Simulation summary

When IrGa3 (P42/mnm) is calculated with MACE-MPA-0 (machine-learned potential), the mean atomic volume is 18.0 Å³ per atom.